Calculated properties

Compound, Space group, Case, Functional, Remark, Result
H4Hg2N2BrCl, #25, -, HSE06+D3, -, mass per unit volume 5.739 g/cm^3; mean NN distance 1.509 angstrom; unit cell dimension a 4.467 angstrom; b-axis length 6.822 angstrom; cell parameter along the c axis 5.208 angstrom; average nearest-neighbor distance around Br (CN = 2) 2.385 angstrom
silver tin selenide (Ag4Sn2Se5), #2, "S dopant on a Se site (next to 6 Sn), substituted fraction x = 1/15", r²SCAN, -, "unit cell dimension a 4.180 angstrom; b-axis length 4.182 angstrom; cell parameter along the c axis 18.38 angstrom; ⟨dNN⟩ (dopant site, 6-fold coordination) 2.938 angstrom; change in average atomic volume -0.731 %"
NiAgCu4, P-3m1, "(11-20) surface, 7.8 Å film", r²SCAN, doubtful: two programs disagree under PBEsol, largest on-site spin moment 0.617 Bohr magnetons
molybdenum hemicarbide(010) surface, #58, 10.4 Å thick, r2SCAN+SOC, -, density of electronic states g(E) within roughly 0.2 eV on either side of the Fermi level 0.612 states/eV per atom
Bi2SSeCl2, #156, "Y dopant on a Bi site (next to 3 Cl and 3 Se), substituted fraction x = 1/8", MS1, doubtful: it includes the strain energy of another functional's geometry, substitution energy E_sub -5.04 eV
tantalum vanadium germanide (TaVGe), #129, "(100) slab, 8.9 Å thick", r²SCAN, -, theoretical bandgap 0.00 eV
ordered AlP0.125As0.625Sb0.25, #6, "neutral Al self-interstitial, vs. pure elements, 48 atoms/cell", MS-B86bl, doubtful: it includes the strain energy of another functional's geometry, energy of formation 3.03 eV
Ti-Co compound Ti4Co, #87, "(100) slab, 10.5 Å thick", BLYP, -, work function φ 3.31 eV
Sr-Fe-Sn compound SrFeSn3, #42, -, BEEF-vdW, -, density of electronic states g(E) within roughly 0.4 eV on either side of the Fermi level 0.707 states/eV per atom; spin polarization around the Fermi energy -38.93 %; largest on-site spin moment 1.796 Bohr magnetons
Al2B4N5As, #8, "neutral Al monovacancy (site 2 of 2), vs. pure elements, 24 atoms/cell", MACE-MPA-0 (machine-learned potential), -, energy of formation 2.43 eV
cesium terbium sulfide (CsTbS2), #166, "(11-20) slab, 4.1 Å thick", PBEsol, -, γ_surf 0.46 J/m2
zirconium telluride (Zr5Te4), #87, "Y dopant on a Zr site (12-fold site), substituted fraction x = 1/15", r²SCAN, -, substitution energy E_sub 0.48 eV
Hf3Zr2S8Te2, Cm, "sheet, 1 layer", HSE12, -, IP 5.62 eV
yttrium scandium antimonide (YScSb2), #164, "neutral Y monovacancy, vs. pure elements, 36 atoms/cell", PET-MAD-S 1.6 (machine-learned potential), -, energy of formation 4.96 eV
A15 Cr3Ir, -, "Ti dopant on an Ir site, substituted fraction x = 1/8", r²SCAN, -, "unit cell dimension a 4.615 angstrom; ⟨dNN⟩ (dopant site, 12-fold coordination) 2.583 angstrom; change in average atomic volume 0.275 %"
HfW2TiSi4, Pm, -, r2SCAN+SOC, -, density of electronic states g(E) within roughly 0.4 eV on either side of the Fermi level 0.390 states/eV per atom